Calculated properties

We ran RPBE on He trapped at a vacancy in Co [Fm-3m] (ferromagnetic, He next to 12 Co) and found that its shortest He-Co distance is 2.56 Å and its distance of He from the nearest ideal Co site (a vacated one) is 0.00 Å.